Calculated properties

Compound & Case & Functional & Remark & Energy relative to rutile [meV per formula unit] \\
\hline
Te-doped anatase TiO$_{2}$ (1 Te replacing Ti per 16 f.u.) & stress-free & r2SCAN+rVV10 & this method missed its lab check; these methods wrongly put other TiO2 phases below rutile & 26.0 \\